Computed values

1. monoclinic ordered Sn0.125Si0.875 (P21/m): GFN1-xTB (tight binding) density of states N(E) averaged over approximately E_F ± 0.4 eV 0.128 states/eV per atom
2. orthorhombic TaMo3S6Se2 (Imm2), uniaxially strained by +1% along [100]: PBE+D3(BJ) (remark: doubtful) density of states N(E) averaged over approximately E_F ± 0.4 eV 0.238 states/eV per atom